First-principles data

- low-density amorphous InGaZnO4 (5.24 g/cm³), O atom (bonded to 2 In and 1 Ga; 2.92 Å from the defect) at an O vacancy holding one H (charge -1; as H on metal; the missing O was bonded to 2 Ga and 1 Zn; nearest metals Zn at 1.5 Å, Ga at 1.7 Å, Ga at 2.1 Å, In at 3.3 Å and In at 3.8 Å): DFT (r2SCAN) (remark: not checked against measurements; a learned potential made the glass; metals trap two of the electrons, and in HSE06 such forms are almost never as stable as charge +1; without the cell's charged background, about 0.2 eV higher per unit of positive charge; with the core hole its sign may differ) initial-state O 1s core-level binding energy shift relative to the O average in the defect-free film -0.18 eV, O 1s binding energy shift in the initial-state approximation, relative to the same atom without the defect -0.17 eV